DFT results

## ZrAl₈B₁₈ in R3̄m, pair in the far arrangement
MS-B86bl results
remark: doubtful: it includes the strain energy of another functional's geometry
pair binding energy (negative = bound): -0.011 eV

## ScHfRuCo in F4̄3m, Ir(Co), substitution level 1/8
PBEsol+DMFT results
largest paramagnetic-state d-shell local moment at long times: 0.345 μ_B
largest unscreened (instantaneous) d-shell local moment: 1.465 μ_B

## dibismuth tetroxide in C2/c, Zr(Bi) (6-fold site), substitution level 1/12
r2SCAN+D3(BJ)+SOC results
ΔE_sub: -6.75 eV

## Ba₂SiO₂S₂ in P2₁/m, Cl(S) (5-fold site), substitution level 1/8
HSE results
calculated max. energy gap near EF: 2.061 eV
calculated energy gap between occupied and unoccupied states: 2.061 eV
cell spin magnetic moment: 1 μ_B
maximum site-projected spin moment: 0.101 μ_B